Calculated properties

SrAgPO4 (I-4)
functional: AFQMC
cohesive energy Ec: 5.028 eV/atom